Computed values

crystal  space group  case  method  result
tetragonal CuO  P4₂/mmc  N on the O site, 1/16 substitution  MACE-MPA-0 (machine-learned potential)  substitution energy 2.87 eV
rhombohedral AlBAs₂  R3m  (112̄0) slab, 7.4 Å thick film  GGA-PBEsol  theoretical Eg 0.64 eV